Calculated properties

The reaction Si-H* + Ru(tmm)(CO)3 → Si-Ru(CO)3(tmm·H)* (Ru(tmm)(CO)3 = tricarbonyl(trimethylenemethane)ruthenium) on SiO$_2$(101) in the α-cristobalite phase functionalized with Si-H groups at 4.9 nm⁻² (1.63 nm² cell, gas at 10 Pa) was studied in transition-state theory on optB88-vdW//r²SCAN+rVV10 (remark: r2SCAN+rVV10 missed its lab check on sticking probabilities; with estimated vibrations), where its log10 of the rate constant of the reaction from the adsorbed state in s⁻¹ (250 °C) equals -10.3.